Calculations on a vacant selenium site (Va_{Se}) in monoclinic Ag2InGaTe2Se2 in #5 with the study of a defect in DD-RSH-CAM (with r²SCAN+rVV10's lattice and size correction) yield a DD-RSH-CAM acceptor ionisation energy of the defect, measured from the valence band edge of 1.32 eV, a depth of the deepest anion vacancy level from the nearest band edge (DD-RSH-CAM) of 0.53 eV and a donor ionisation energy E_C − E_D calculated with DD-RSH-CAM of 0.99 eV.

Calculations on interstitial H in CaSn2O3 in Pnma with the study of a defect in DD-RSH-CAM (with r²SCAN+rVV10's lattice and size correction) yield a DD-RSH-CAM acceptor ionisation energy of the defect, measured from the valence band edge of 2.41 eV, a distance of the deepest charge transition level from the closer band edge, calculated with DD-RSH-CAM of 0.43 eV, an interstitial H donor level below the CBM (DD-RSH-CAM) of 0.43 eV and an E_f(H_i⁺) at the VBM (DD-RSH-CAM, relative to H2 gas) of -1.03 eV.

With the study of a defect in DD-RSH-CAM (on r²SCAN+rVV10's structures), we obtain for Na on Hg's site in SrCaYAgHg2O6 in P21/m a DD-RSH-CAM acceptor ionisation energy of the defect, measured from the valence band edge of 1.18 eV and a distance of the deepest charge transition level from the closer band edge, calculated with DD-RSH-CAM of 1.18 eV.

Calculations on potassium replacing barium (K_{Ba}) in cubic Ba2IrNbO6 in #225 with the study of a defect in DD-RSH-CAM (with r²SCAN's lattice and size correction) yield a DD-RSH-CAM acceptor ionisation energy of the defect, measured from the valence band edge of 0.70 eV and a distance of the deepest charge transition level from the closer band edge, calculated with DD-RSH-CAM of 0.70 eV.

With the study of a defect in DD-RSH-CAM (with r²SCAN+rVV10's lattice and size correction), we obtain for lead replacing bismuth (Pb_{Bi}) in orthorhombic La3Bi5O8I8 in #35 a DD-RSH-CAM acceptor ionisation energy of the defect, measured from the valence band edge of 0.40 eV and a distance of the deepest charge transition level from the closer band edge, calculated with DD-RSH-CAM of 0.40 eV.

With the study of a defect in DD-RSH-CAM (with r²SCAN+rVV10's lattice and size correction), we obtain for a vacant tellurium site (Va_{Te}) in monoclinic HgCd2Te3 in #9 a DD-RSH-CAM acceptor ionisation energy of the defect, measured from the valence band edge of 1.22 eV, a depth of the deepest anion vacancy level from the nearest band edge (DD-RSH-CAM) of 0.56 eV and a donor ionisation energy E_C − E_D calculated with DD-RSH-CAM of 0.56 eV.

Calculations on a hydrogen interstitial (H_{i}) in monoclinic AlSeBr7 in #7 with the study of a defect in DD-RSH-CAM (with r²SCAN+rVV10's lattice and size correction) yield a DD-RSH-CAM acceptor ionisation energy of the defect, measured from the valence band edge of 2.57 eV, a distance of the deepest charge transition level from the closer band edge, calculated with DD-RSH-CAM of 2.01 eV, an interstitial H donor level below the CBM (DD-RSH-CAM) of 2.69 eV and an E_f(H_i⁺) at the VBM (DD-RSH-CAM, relative to H2 gas) of -0.92 eV.

With the study of a defect in DD-RSH-CAM (with r²SCAN's lattice and size correction), we obtain for interstitial H in Pb3O4 in P42/mbc a DD-RSH-CAM acceptor ionisation energy of the defect, measured from the valence band edge of 2.15 eV, a distance of the deepest charge transition level from the closer band edge, calculated with DD-RSH-CAM of 0.74 eV, an interstitial H donor level below the CBM (DD-RSH-CAM) of 0.74 eV and an E_f(H_i⁺) at the VBM (DD-RSH-CAM, relative to H2 gas) of -1.84 eV.

With the study of a defect in DD-RSH-CAM (with r²SCAN+rVV10's lattice and size correction), we obtain for a vacant fluorine site (Va_{F}) in orthorhombic NH4Cd2F5 in #59 a DD-RSH-CAM acceptor ionisation energy of the defect, measured from the valence band edge of 8.08 eV.

With the study of a defect in DD-RSH-CAM (on r²SCAN+rVV10's structures), we obtain for a hydrogen interstitial (H_{i}) in monoclinic LiTeO2Br in #11 a DD-RSH-CAM acceptor ionisation energy of the defect, measured from the valence band edge of 2.77 eV, a distance of the deepest charge transition level from the closer band edge, calculated with DD-RSH-CAM of 1.52 eV and an interstitial H donor level below the CBM (DD-RSH-CAM) of 1.52 eV.

Calculations on sulfur replacing chlorine (S_{Cl}) in monoclinic Ag2HfI2Cl4 in #13 with the study of a defect in DD-RSH-CAM (on r²SCAN+rVV10's structures) yield a DD-RSH-CAM acceptor ionisation energy of the defect, measured from the valence band edge of 0.47 eV and a distance of the deepest charge transition level from the closer band edge, calculated with DD-RSH-CAM of 0.47 eV.

Calculations on interstitial H in Ca3Cd2O5 in Immm with the study of a defect in DD-RSH-CAM (with r²SCAN+rVV10's lattice and size correction) yield a DD-RSH-CAM acceptor ionisation energy of the defect, measured from the valence band edge of 4.40 eV, a distance of the deepest charge transition level from the closer band edge, calculated with DD-RSH-CAM of 0.10 eV, an interstitial H donor level below the CBM (DD-RSH-CAM) of 0.10 eV and an E_f(H_i⁺) at the VBM (DD-RSH-CAM, relative to H2 gas) of -2.07 eV.